First-principles data

| Compound | Symmetry | Theory | Result |
|---|---|---|---|
| FeMo2O8(O2) | P-1 | r2SCAN+rVV10 | mean Bader charge (Fe) 1.89 e; mean Bader charge (Mo) 2.81 e; mean Bader charge (O) -0.75 e |
| ScIn2F6 | P-1, triclinic | r²SCAN | mean Bader charge (Sc) 2.25 e; mean Bader charge (In) 1.21 e; mean Bader charge (F) -0.78 e |
| LaAu4Zn2Al | R-3m | r²SCAN | mean Bader charge (La) 1.70 e; mean Bader charge (Au) -1.12 e; mean Bader charge (Zn) 0.44 e; mean Bader charge (Al) 1.88 e |
| Mg8Pd2Zn | C2/m, monoclinic | r²SCAN | mean Bader charge (Mg) 1.40 e; mean Bader charge (Pd) -4.07 e; mean Bader charge (Zn) -3.08 e |
| Sr2YbTaO6 | P21/c, monoclinic | r²SCAN | mean Bader charge (Sr) 1.62 e; mean Bader charge (Yb) 2.14 e; mean Bader charge (Ta) 3.00 e; mean Bader charge (O) -1.40 e |
| MnPd7Te2 | I4/mmm, tetragonal | r²SCAN | mean Bader charge (Mn) 0.96 e; mean Bader charge (Pd) -0.22 e; mean Bader charge (Te) 0.28 e |
| LaPt | Cmcm | r²SCAN | mean Bader charge (La) 1.51 e; mean Bader charge (Pt) -1.51 e |
| Mo3OsBe8 | P3m1 | r²SCAN | mean Bader charge (Mo) -0.42 e; mean Bader charge (Os) -3.44 e |
| Gd2IrAl4Ge2 | I4/mmm, tetragonal | r²SCAN | mean Bader charge (Gd) 1.38 e; mean Bader charge (Ir) -5.34 e; mean Bader charge (Al) 1.67 e; mean Bader charge (Ge) -2.06 e |
| LiTlHg2I6 | R-3, rhombohedral | r2SCAN+rVV10 | mean Bader charge (Li) 0.90 e; mean Bader charge (Tl) 0.59 e; mean Bader charge (Hg) 0.46 e; mean Bader charge (I) -0.40 e |
| ScMg3Pd4 | P4/mmm, tetragonal | r²SCAN | mean Bader charge (Sc) 1.61 e; mean Bader charge (Mg) 1.58 e; mean Bader charge (Pd) -1.59 e |
| Ag6Ge2O7 | P21 | r²SCAN | mean Bader charge (Ag) 0.60 e; mean Bader charge (Ge) 2.41 e; mean Bader charge (O) -1.20 e |
| Yb2Co2SiC | Immm, orthorhombic | r²SCAN | mean Bader charge (Yb) 1.46 e; mean Bader charge (Co) -0.56 e; mean Bader charge (Si) -0.36 e; mean Bader charge (C) -1.44 e |
| Cs2Pu2O7 | C2/m, monoclinic | r2SCAN+U | mean Bader charge (Cs) 0.90 e; mean Bader charge (Pu) 2.70 e; mean Bader charge (O) -1.03 e |
| TiV2PdN | P4/mmm, tetragonal | r²SCAN | mean Bader charge (Ti) 1.51 e; mean Bader charge (V) 1.08 e; mean Bader charge (Pd) -1.73 e; mean Bader charge (N) -1.93 e |
| Zr2ZnGe2 | C2/m, monoclinic | r²SCAN | mean Bader charge (Zr) 1.34 e; mean Bader charge (Zn) -0.31 e; mean Bader charge (Ge) -1.18 e |
| NaCrV2O7 | C2, monoclinic | r2SCAN+U | mean Bader charge (Na) 0.89 e; mean Bader charge (Cr) 1.98 e; mean Bader charge (V) 2.30 e; mean Bader charge (O) -1.07 e |
| YbMnO4 | I41/amd, tetragonal | r2SCAN+U | mean Bader charge (Yb) 2.23 e; mean Bader charge (Mn) 2.01 e; mean Bader charge (O) -1.06 e |
| Dy6NiCl10 | P-1, triclinic | r2SCAN+rVV10 | mean Bader charge (Dy) 1.73 e; mean Bader charge (Ni) -2.64 e; mean Bader charge (Cl) -0.78 e |
| La3Pd3Ga | C2/m, monoclinic | r²SCAN | mean Bader charge (La) 1.38 e; mean Bader charge (Pd) -1.32 e; mean Bader charge (Ga) -0.18 e |
| MnPd2Au6 | C2/m, monoclinic | r²SCAN | mean Bader charge (Mn) 1.08 e; mean Bader charge (Pd) -0.06 e; mean Bader charge (Au) -0.16 e |
| MnRh3S4 | P-43m, cubic | r²SCAN | mean Bader charge (Mn) 0.89 e; mean Bader charge (Rh) 0.30 e; mean Bader charge (S) -0.45 e |
| TiNbSi | P-62m, hexagonal | r²SCAN | mean Bader charge (Ti) 1.16 e; mean Bader charge (Nb) 0.60 e; mean Bader charge (Si) -1.76 e |
| Na2Ag2PuSe4 | C2/m, monoclinic | r²SCAN | mean Bader charge (Na) 0.87 e; mean Bader charge (Ag) 0.20 e; mean Bader charge (Pu) 1.78 e; mean Bader charge (Se) -0.98 e |